Computed values

Task: estimate the r2SCAN result for MnCu3 (space group I4/mmm).
Answer: product of resistivity and electron mean free path along the least favourable axis 41.3 ×10⁻¹⁶ Ω m²

Q: What does r2SCAN+U give for Li3CoCr3O8 (space group R-3m)?
A: The E_f is -2.12 eV/atom.

Q: What does GW (G0W0 from r2SCAN) give for BaSnGe3O9 (space group P-6c2)?
A: The calculated VBM–CBM gap is 5.88 eV.

Task: estimate the r2SCAN result for FeCo2ZnC (space group C2/m).
Answer: product of resistivity and electron mean free path along the least favourable axis 34.0 ×10⁻¹⁶ Ω m²

Q: What does r2SCAN give for CsTlCO3 (space group C2/m)?
A: The volume per atom is 21.6 Å^3/atom.

Task: estimate the r2SCAN+rVV10 result for Ba4SiAs4 (space group P42/nmc).
Answer: shear modulus 20.8 GPa, modulus of elasticity in tension 53.3 GPa, Poisson's ratio σ 0.28, crystal density 4.92 g/cm³, bulk modulus 40.7 GPa and A^U 0.70

Q: What does r2SCAN give for DyAu3Al7 (space group R-3c)?
A: The real part of the dielectric function at 633 nm is 7.8 and the imaginary part of the dielectric constant at a wavelength of 633 nm is 33.

Task: estimate the r2SCAN result for SmCr2Si2 (space group I4/mmm).
Answer: shear modulus 71.4 GPa, modulus of elasticity in tension 173 GPa, Poisson's ratio σ 0.21, crystal density 5.89 g/cm³, bulk modulus 98.8 GPa and A^U 0.39